Q: What does r2SCAN+rVV10 give for Cr3GeN (P-421m)?
A: The density is 6.49 g/cm³, the energy above competing phases is 39 meV/atom, the cohesive energy is 4.37 eV/atom and the states at Fermi level is 0.47 per eV per atom.

Task: estimate the r2SCAN+D4 result for Ra2P2PoS5 (P1, No. 1).
Answer: volume 29.2 Å³/atom

Q: What does r²SCAN give for Ti2VRu2PdSb3 (Imm2, No. 44) (treated as non-magnetic)?
A: The volume is 18.9 Å³/atom.

Q: What does r²SCAN give for Na2SnO2 (P212121)?
A: The calculated least direct gap is 2.77 eV.